DFT results

crystal	symmetry	theory	result
Fe4 Mg1 O36 P12	No. 1	r²SCAN+U	second-order elastic constant C46 0.3 GPa
Co1 Fe6	No. 12	r²SCAN	second-order elastic constant C46 -3.2 GPa
Ni7 P2 Sn1	No. 139	r²SCAN	second-order elastic constant C11 295 GPa; second-order elastic constant C12 148 GPa; second-order elastic constant C13 138 GPa; second-order elastic constant C33 303 GPa; second-order elastic constant C44 88.8 GPa; second-order elastic constant C66 44.4 GPa
S4 V1 Zr1	No. 12	r²SCAN+rVV10	second-order elastic constant C46 -10.7 GPa
Au3 In1 Sb2	No. 139	r²SCAN	second-order elastic constant C44 7.2 GPa
Ba6 In1 Mg1	No. 139	r²SCAN	second-order elastic constant C66 5.0 GPa
VFeSb	P-3m1	r²SCAN	second-order elastic constant C11 235 GPa; second-order elastic constant C12 91.9 GPa; second-order elastic constant C13 63.6 GPa; second-order elastic constant C33 97.7 GPa; second-order elastic constant C44 43.8 GPa; second-order elastic constant C14 -27.8 GPa